First-principles data

Within rev-vdW-DF2, Ru(PF3) adsorbed on Ru(0001) precovered with 9.8 O per nm² (1.02 nm² cell) (remark: this method missed its lab check on clean surfaces) is found to have a formation energy relative to Ru(s), HF(g), PH3(g) and H2(g) of -0.88 eV.
CH2CH(CH2)O adsorbed on the Mo(321) surface was studied in RPBE//rev-vdW-DF2 (remark: the same calculation in rev-vdW-DF2 missed its lab check), where its formation energy relative to CH4(g), H2O(g) and H2(g) equals 2.39 eV.
NH2NH on Rh(111) with 3.0 preadsorbed CH2CHCH2 per nm² (1.01 nm² cell) was studied in RPBE//rev-vdW-DF2 (remark: the same calculation in rev-vdW-DF2 missed its lab check on clean surfaces), where its formation energy ΔE_f with respect to gaseous NH3 and H2 equals 2.26 eV and its change in adsorption energy relative to the clean surface (positive = weaker binding) equals 0.76 eV.
the O-site N dopant in a-InGaZnO4 (at an O site originally bonded to Ga at 2.02 Å, In at 2.11 Å, In at 2.16 Å, In at 2.29 Å, Fermi level at the conduction band minimum, against ½N2 and ½O2) was studied in DFT (r2SCAN) (remark: a learned potential made the glass; not checked against measurements, and a related check on crystals missed; one site in one model), where its charged-state formation energy (q = -1) equals 4.19 eV.
Within optB88-vdW//rev-vdW-DF2, atomic hydrogen adsorbed on iridium (111) with oxygen preadsorbed at 5.0 atoms/nm² (1.61 nm² cell) (remark: the same calculation in rev-vdW-DF2 missed its lab check on clean surfaces) is found to have a ΔE_form, H2(g) reference of -0.36 eV.